* NaN3 [R-3m]: SevenNet-0 (machine-learned potential) E_f -0.2 eV per atom [experiment: formation enthalpy = 21.71 kJ/mol (298 K)]
* Rb₄ClF₃ [Pm3̄m]: DFT-PBEsol E_f -2.4 eV per atom
* Na₃YLu₂S₆ [C2/m]: DFT (LDA) E_f -2.0 eV per atom
* InScN₂ [P3m1]: DFT-PBEsol E_f -0.9 eV per atom
* CsS₂ [I4/mmm]: DFT-r2SCAN E_f -0.7 eV per atom
* InBP₂ [P3m1]: DFT-PBEsol E_f 0.2 eV per atom
* In₂Ni [I4/mcm]: MACE-MPA-0 (machine-learned potential) E_f -0.1 eV per atom
* Ti₃CN₂ [P3̄m1]: DFT-PBEsol E_f -1.6 eV per atom
* LiGaGe [P6₃mc]: MACE-MPA-0 (machine-learned potential) E_f -0.3 eV per atom
* L21 ZrCu₂Al: WC E_f -0.4 eV per atom
* B2 MgAu: MACE-MPA-0 (machine-learned potential) E_f -0.6 eV per atom
* Li₂F [P3̄m1]: DFT-r2SCAN E_f -2.0 eV per atom